First-principles data

[an optimally tuned hybrid (PBE-based, with a spin-orbit correction)] Cs₃Na₂O₅Ta in C2/c, No. 15: computed lowest direct band gap minus fundamental band gap from the optimally tuned hybrid = 0.05 eV
[an optimally tuned hybrid (PBE-based, with a spin-orbit correction)] GaGeP in Pmn2₁, No. 31: computed lowest direct band gap minus fundamental band gap from the optimally tuned hybrid = 0.15 eV
[an optimally tuned hybrid (PBE-based, with a spin-orbit correction)] LiCdBSe3 in Cc: computed lowest direct band gap minus fundamental band gap from the optimally tuned hybrid = 0.11 eV
[an optimally tuned hybrid (PBE-based, with a spin-orbit correction)] Ca2MgGaN3 in Cm: computed lowest direct band gap minus fundamental band gap from the optimally tuned hybrid = 0.00 eV
[an optimally tuned hybrid (PBE-based, with a spin-orbit correction)] LaTaSiO6 in P312: computed lowest direct band gap minus fundamental band gap from the optimally tuned hybrid = 0.00 eV
[an optimally tuned hybrid (PBE-based, with a spin-orbit correction)] Rb3TeF in Pm-3m: computed lowest direct band gap minus fundamental band gap from the optimally tuned hybrid = 0.00 eV
[an optimally tuned hybrid (PBE-based, with a spin-orbit correction)] Cd₂Ge₃O₉Zn in P3̄, No. 147: computed lowest direct band gap minus fundamental band gap from the optimally tuned hybrid = 0.15 eV
[an optimally tuned hybrid (PBE-based, with a spin-orbit correction)] CaZnSn in F-43m: computed lowest direct band gap minus fundamental band gap from the optimally tuned hybrid = 0.16 eV
[an optimally tuned hybrid (PBE-based, with a spin-orbit correction)] Li2SrNb2O7 in I4/mmm: computed lowest direct band gap minus fundamental band gap from the optimally tuned hybrid = 0.46 eV
[an optimally tuned hybrid (PBE-based, with a spin-orbit correction)] LaN (lanthanum mononitride) in R3m, No. 160: computed lowest direct band gap minus fundamental band gap from the optimally tuned hybrid = 0.00 eV
[an optimally tuned hybrid (PBE-based, with a spin-orbit correction)] Mg5CdTe2O12 in P1: computed lowest direct band gap minus fundamental band gap from the optimally tuned hybrid = 0.07 eV
[an optimally tuned hybrid (PBE-based, with a spin-orbit correction)] cinnabar-type mercury(II) selenide: computed lowest direct band gap minus fundamental band gap from the optimally tuned hybrid = 0.02 eV
[an optimally tuned hybrid (PBE-based, with a spin-orbit correction)] Bi₂Br₃Cl₃ in P3̄, No. 147: computed lowest direct band gap minus fundamental band gap from the optimally tuned hybrid = 0.11 eV
[an optimally tuned hybrid (PBE-based, with a spin-orbit correction)] AlSb in F-43m: computed lowest direct band gap minus fundamental band gap from the optimally tuned hybrid = 0.54 eV
[an optimally tuned hybrid (PBE-based, with a spin-orbit correction)] Ag₃Br₄Li in Pm3̄m, No. 221: computed lowest direct band gap minus fundamental band gap from the optimally tuned hybrid = 1.71 eV
[an optimally tuned hybrid (PBE-based, with a spin-orbit correction)] Hg2SCN in C2/m: computed lowest direct band gap minus fundamental band gap from the optimally tuned hybrid = 0.41 eV